{"compound": "bare Cu(111)", "system": "reaction InMe3 → InMe2* + Me* (dissociative adsorption), 0.88 nm² cell", "method": "RPBE//r2SCAN+rVV10", "remark": "not checked against measurements", "binding energy before reaction (negative if bound) [eV]": 0.37, "E(product) − E(separated reactants) [eV]": -0.09}
{"compound": "amorphous 10:1:1 indium-gallium-zinc oxide", "system": "O atom (bonded to 3 In; 3.69 Å from the defect) at an O vacancy (charge 0; the missing O was bonded to 3 In; nearest metals In at 1.4 Å, In at 2.1 Å, In at 2.2 Å, In at 3.2 Å and In at 3.6 Å)", "method": "r²SCAN", "remark": "such values missed their lab check; a learned potential made the glass", "¹⁷O quadrupole coupling constant (C_Q) [MHz]": 4.27, "electric-field-gradient (EFG) asymmetry η": 0.24}